Calculated properties

formula  space group  functional  result
Sr$_{2}$Mg$_{12}$Pd$_{7}$  P$\bar{6}$, #174  r²SCAN  atomic volume 20.5 Å^3/atom
CsNpBS$_{4}$  P2$_{1}$/m, #11  r²SCAN  Np local moment 2.93 μB
IrCu5Zn6  Cmmm  r²SCAN  real dielectric function ε$_{1}$(633 nm) -13; ε″(633 nm) 11
CdGa$_{4}$Sb$_{4}$S  R3m, #160  r²SCAN+rVV10 shifted to the HSE06 gap  calculated absorption onset relative to the band gap 0.19 eV; photon energy at which the direct absorption coefficient reaches 10 μm⁻¹ 2.07 eV; optical absorption coefficient for vertical transitions at a wavelength of 589 nm 12 per μm; ideal solar conversion efficiency of a 0.5 micron thick PV cell without phonon-assisted absorption 21.5 %
K$_{4}$CdP$_{2}$  R$\bar{3}$m, #166  r²SCAN+rVV10  shortest Cd–P bond length 2.39 Å; shortest K–P bond length 3.21 Å
KPbScCl$_{6}$  P$\bar{3}$1c, #163  r²SCAN shifted to the HSE06 gap + spin-orbit coupling  n(E ⊥ c) at 589 nm 1.87; c-axis refractive index at 589 nm 1.79
Zr$_{2}$IrGa  P2$_{1}$/m, #11  r²SCAN  4d orbital population per Zr atom (occupied states) 2.9; Zr 4d-band center vs. E$_{F}$ (occupied states) -2.38 eV; 5d orbital population per Ir atom (occupied states) 7.9; Ir 5d-band center vs. E$_{F}$ (occupied states) -3.33 eV; 4s orbital population per Ga atom (occupied states) 1.2; Ga 4s-band center vs. E$_{F}$ (occupied states) -6.72 eV
Nb14VRu  P4/mmm  r²SCAN  atomic volume 17.4 Å^3/atom
Mg$_{10}$Zn$_{3}$In$_{3}$  P$\bar{6}$2m, #189  r²SCAN  maximum ρλ over the transport axes 17.5 ×10⁻¹⁶ Ω m²
Rb$_{2}$NaTl$_{3}$Br$_{6}$  C2/m, #12  r²SCAN+rVV10  ΔH$_{f}$ -1.41 eV atom⁻¹
Rb$_{2}$AuI  R$\bar{3}$m, #166  r²SCAN+rVV10  calculated spin-orbit-corrected direct band-gap energy 3.21 eV
SrMg$_{9}$Ag$_{2}$  I4$_{1}$/amd, #141  r²SCAN  EFG V$_{zz}$ (Sr) -0.85 ×10²¹ V/m²; Sr-site field-gradient asymmetry parameter 0.00; magnitude of the Sr quadrupole coupling constant 6.23 MHz; frequency of the uppermost Sr NQR line 1.04 MHz; EFG V$_{zz}$ (Ag) 2.50 ×10²¹ V/m²; Ag-site field-gradient asymmetry parameter 0.54
ZrCo2RuB  P4/mmm  r²SCAN  net magnetization 0.00 μ_B/atom
Ca$_{5}$YAu$_{6}$  Immm, #71  r²SCAN  4d orbital population per Y atom (occupied states) 2.4; Y 4d-band center vs. E$_{F}$ (occupied states) -2.51 eV; 5d orbital population per Au atom (occupied states) 9.8; Au 5d-band center vs. E$_{F}$ (occupied states) -4.78 eV
MgAg$_{3}$ZnGa  P2$_{1}$/m, #11  r²SCAN  real dielectric function ε$_{1}$(633 nm) -24; ε″(633 nm) 16
CaPtAu$_{3}$  Cmcm, #63  r²SCAN  perceptual lightness L* 78; a* 0.00; b* value 3; chroma (C*$_{ab}$) 3
Li$_{2}$CrCl$_{4}$  C2/m, #12  r²SCAN+U  splitting between the top valence band and the next same-spin band 1.01 eV
YZnSi  I4$_{1}$md, #109  r²SCAN  real dielectric function ε$_{1}$(633 nm) 5.8; ε″(633 nm) 13
CaLaSb$_{4}$  Cmmm, #65  r²SCAN+rVV10  C$_{11}$ 91.5 GPa; C$_{12}$ 25.0 GPa; C$_{13}$ 33.8 GPa; C$_{22}$ 107 GPa; C$_{23}$ 30.7 GPa; C$_{33}$ 93.0 GPa
TbHoZn$_{2}$As$_{2}$O$_{2}$  P4mm, #99  r²SCAN  mean atoms-in-molecules (AIM) basin volume for Tb 15.2 Å3; mean atoms-in-molecules (AIM) basin volume for Ho 14.6 Å3; mean atoms-in-molecules (AIM) basin volume for Zn 13.6 Å3; mean atoms-in-molecules (AIM) basin volume for As 27.5 Å3; mean atoms-in-molecules (AIM) basin volume for O 12.4 Å3
TbPtIn  P$\bar{6}$2m, #189  r²SCAN  real dielectric function ε$_{1}$(633 nm) 4.2; ε″(633 nm) 18
NaIn(BF$_{4}$)$_{2}$  P$\bar{3}$, #147  r²SCAN  atomic volume 14.9 Å^3/atom
Ni2Cu2Zn3  Cmmm  r²SCAN  bare Drude plasma energy 6.43 eV; minimum Drude plasma frequency over polarization directions 5.46 eV; lowest plasmon energy 12.66 eV; Q$_{LSP}$ (−ε′/ε″) at 633 nm 0.59; solar absorptance α$_{s}$ (opaque) 33 %; VLT (10 nm film) 30 %
Li$_{2}$PtS$_{2}$  Immm, #71  r²SCAN  energy above hull (E$_{hull}$) 57 meV per atom; cohesive energy E$_{c}$ 4.02 eV atom⁻¹; mass density 5.41 g/cm³; DFT+SOC formation energy -1.057 eV atom⁻¹
Rb$_{3}$SnS$_{3}$  C2/m, #12  r²SCAN+rVV10  DOS-weighted average of E − E$_{VBM}$ over occupied S 3p states -1.50 eV
ScTi2Pt2In3  Amm2  r²SCAN  net magnetization 0.00 μ_B/atom
Zr$_{6}$PtZn  I4/mmm, #139  r²SCAN  mean atoms-in-molecules (AIM) basin volume for Zr 20.2 Å3; mean atoms-in-molecules (AIM) basin volume for Pt 26.9 Å3; mean atoms-in-molecules (AIM) basin volume for Zn 19.0 Å3
Ba$_{2}$ZnIn$_{3}$Sn$_{4}$  P$\bar{4}$m2, #115  r²SCAN  atomic volume 30.3 Å^3/atom
La2ScCu3Ge4  P-4m2  r²SCAN  ΔH$_{f}$ -0.65 eV atom⁻¹
C$_{16}$H$_{20}$MnN$_{2}$O$_{18}$  P$\bar{1}$, #2  r²SCAN+U+rVV10  energy separation between the spin-up and spin-down valence band maxima 1.61 eV; opposite-spin conduction band edge above the CBM 0.01 eV
Ag5In  C2/m  r²SCAN  calculated bandgap energy 0.00 eV
KNa2Ag3Cl6  C2/m  r²SCAN + spin-orbit coupling  valence-band spin-splitting energy 0.00 meV; valence-band linear Rashba/Dresselhaus spin-splitting coefficient 0.00 eV Å; spin splitting of the conduction band 0.00 meV; coefficient α of the linear-in-k spin splitting in the conduction band 0.00 eV Å